Calculated properties

Ge(100)-(2×1) with one OH and one H on each dimer, all OH on the same side of the dimer row, after replacing 3.1 OH per nm² by Cl, 1.28 nm² cell by r2SCAN+rVV10 → initial mean Bader charge of surface Ge later bonded to 1 added Cl 0.48 e, ⟨q_Bader⟩ after modification, surface Ge coordinated by 1 added Cl 0.48 e, starting mean length of the surviving Ge–Ge back bonds at surface Ge to which 1 added Cl will be bonded 2.468 angstrom, avg. Ge-Ge back bond length, modified surface, intact bonds, surface Ge with 1 added Cl 2.468 angstrom
initially bare α-Al2O3(0001), after replacing 10.2 O per nm² by S, 1.37 nm² cell by r2SCAN+rVV10 (remark: a rebuilt layer, which a real surface needn't reach) → initial mean Bader charge on lifted surface Al with 3 bonds to added S 2.58 e, post-modification mean Bader charge, lifted surface Al bonded to 3 added S 2.42 e
diamond(111), with one H on each top C atom, after replacing 18.3 H per nm² by Cl, 0.88 nm² cell by r2SCAN+rVV10 (remark: a rebuilt layer, which a real surface needn't reach) → initial mean Bader charge on lifted surface C with 1 bonds to added Cl 0.02 e, post-modification mean Bader charge, lifted surface C bonded to 1 added Cl 0.15 e, average length of the intact C–C back bonds before surface modification, for a lifted surface C that binds 1 added Cl 1.532 angstrom, average length of the intact C–C back bonds after surface modification, for a lifted surface C bonded to 1 added Cl 1.533 angstrom
α-quartz SiO2(10-10) with 7.6 vicinal silanols per nm², after replacing 5.3 OH per nm² by F, 1.31 nm² cell by r2SCAN+rVV10 → initial mean Bader charge of surface Si later bonded to 1 added F 3.35 e, ⟨q_Bader⟩ after modification, surface Si coordinated by 1 added F 3.37 e, mean Si–O back-bond length before modification, for back bonds that stay intact, surface Si bonded to 1 of the added F 1.617 angstrom, post-modification average Si–O back-bond distance (unbroken bonds) at surface Si sites with 1 added F 1.609 angstrom
initially bare 4H-SiC(11-20), after adsorbing 14.9 F per nm², 1.07 nm² cell by r2SCAN+rVV10 (remark: a rebuilt layer, which a real surface needn't reach) → initial mean Bader charge of surface Si later bonded to 1 added F 2.79 e, ⟨q_Bader⟩ after modification, surface Si coordinated by 1 added F 3.05 e, mean Si–C back-bond length before modification, for back bonds that stay intact, surface Si bonded to 1 of the added F 1.827 angstrom, post-modification average Si–C back-bond distance (unbroken bonds) at surface Si sites with 1 added F 1.865 angstrom
initially bare Ru(10-10), after adsorbing 1.1 Cl per nm², 0.92 nm² cell by r2SCAN+rVV10 (remark: its electronic state is in doubt; r2SCAN+rVV10's magnetism here may be an artefact) → initial mean Bader charge of surface Ru later bonded to 1 added Cl -0.04 e, ⟨q_Bader⟩ after modification, surface Ru coordinated by 1 added Cl 0.13 e, starting mean length of the surviving Ru–Ru back bonds at surface Ru to which 1 added Cl will be bonded 2.627 angstrom, avg. Ru-Ru back bond length, modified surface, intact bonds, surface Ru with 1 added Cl 2.647 angstrom
initially clean Co(0001) after adsorption of 6.3 Cl atoms per nm², 0.63 nm² cell by r2SCAN+rVV10 → initial mean Bader charge of surface Co later bonded to 1 added Cl -0.02 e, ⟨q_Bader⟩ after modification, surface Co coordinated by 1 added Cl 0.16 e, starting mean length of the surviving Co–Co back bonds at surface Co to which 1 added Cl will be bonded 2.442 angstrom, avg. Co-Co back bond length, modified surface, intact bonds, surface Co with 1 added Cl 2.447 angstrom
GaN(10-10) carrying 2.0 × 10¹⁴ HF cm⁻² on a termination of one NH₂ per top Ga and one H per top N, 0.99 nm² cell by r2SCAN+rVV10 → initial mean Bader charge of surface N later bonded to 1 added H -1.31 e, ⟨q_Bader⟩ after modification, surface N coordinated by 1 added H -1.12 e
clean (2×2) adatom-reconstructed Si(111) surface, with rest atoms, after uptake of 10.4 Br atoms/nm², 1.53 nm² cell by r2SCAN+rVV10 (remark: a rebuilt layer, which a real surface needn't reach) → initial mean Bader charge on lifted surface Si with 1 bonds to added Br 0.13 e, post-modification mean Bader charge, lifted surface Si bonded to 1 added Br 0.76 e, average length of the intact Si–Si back bonds before surface modification, for a lifted surface Si that binds 1 added Br 2.470 angstrom, average length of the intact Si–Si back bonds after surface modification, for a lifted surface Si bonded to 1 added Br 2.498 angstrom
initially bare Cu(100), after adsorbing 11.8 F per nm², 1.01 nm² cell by r2SCAN+rVV10 (remark: a rebuilt layer, which a real surface needn't reach) → initial mean Bader charge on lifted surface Cu with 4 bonds to added F -0.02 e, post-modification mean Bader charge, lifted surface Cu bonded to 4 added F 1.27 e, average length of the intact Cu–Cu back bonds before surface modification, for a lifted surface Cu that binds 4 added F 2.517 angstrom, average length of the intact Cu–Cu back bonds after surface modification, for a lifted surface Cu bonded to 4 added F 3.013 angstrom
rearranged fluorinated h-La₂O₃(0001) (with F) with 3.3 nm⁻² of O each swapped for 2 F, 1.20 nm² cell by r2SCAN+rVV10 (remark: a rebuilt layer, which a real surface needn't reach; the slab may be too thin) → initial mean Bader charge of surface La later bonded to 1 added F 2.18 e, ⟨q_Bader⟩ after modification, surface La coordinated by 1 added F 2.19 e, pre-modification mean length of intact back-bonds to F and O at surface La sites that receive 1 added F 2.476 angstrom, average length of intact back bonds to F and O after modification, for surface La bonded to 1 added F 2.471 angstrom
HCl-covered rutile GeO₂(110) (3.7 HCl/nm², initially bare), 1.07 nm² cell by r2SCAN+rVV10 (remark: sensitive to the slab's thickness) → initial mean Bader charge of surface O later bonded to 1 added H -1.23 e, ⟨q_Bader⟩ after modification, surface O coordinated by 1 added H -1.25 e, mean O–Ge back-bond length before modification, for back bonds that stay intact, surface O bonded to 1 of the added H 1.787 angstrom, post-modification average O–Ge back-bond distance (unbroken bonds) at surface O sites with 1 added H 1.920 angstrom
SrO-terminated, hydroxylated and reconstructed tetragonal SrTiO₃(001) surface with two-Sr-bridging OH and lattice OH, after exchanging 1.7 OH per nm² for Cl, 1.21 nm² cell by r2SCAN+rVV10 → initial mean Bader charge of surface Sr later bonded to 1 added Cl 1.63 e, ⟨q_Bader⟩ after modification, surface Sr coordinated by 1 added Cl 1.62 e, mean Sr–O back-bond length before modification, for back bonds that stay intact, surface Sr bonded to 1 of the added Cl 2.613 angstrom, post-modification average Sr–O back-bond distance (unbroken bonds) at surface Sr sites with 1 added Cl 2.601 angstrom
Si–Co–Si-terminated CoSi₂(111) dosed from the pristine state to 12.8 adsorbed S per nm², 1.10 nm² cell by r2SCAN+rVV10 (remark: a rebuilt layer, which a real surface needn't reach) → initial mean Bader charge on lifted surface Si with 4 bonds to added S 0.41 e, post-modification mean Bader charge, lifted surface Si bonded to 4 added S 2.62 e
initially bare GaAs(110), after adsorbing 6.7 HCl per nm², 1.35 nm² cell by r2SCAN+rVV10 (remark: a rebuilt layer, which a real surface needn't reach) → initial mean Bader charge of surface Ga later bonded to 1 added Cl 0.70 e, ⟨q_Bader⟩ after modification, surface Ga coordinated by 1 added Cl 1.03 e, mean Ga–As back-bond length before modification, for back bonds that stay intact, surface Ga bonded to 1 of the added Cl 2.438 angstrom, post-modification average Ga–As back-bond distance (unbroken bonds) at surface Ga sites with 1 added Cl 2.432 angstrom
β-Si₃N₄(0001) (6.0 OH nm⁻², 6.0 NH nm⁻²) covered with 2.7 nm⁻² of adsorbed HCl, 1.50 nm² cell by r2SCAN+rVV10 (remark: a rebuilt layer, which a real surface needn't reach; the starting surface has a lower form) → initial mean Bader charge on lifted surface Si with 2 bonds to added Cl 3.25 e, post-modification mean Bader charge, lifted surface Si bonded to 2 added Cl 3.21 e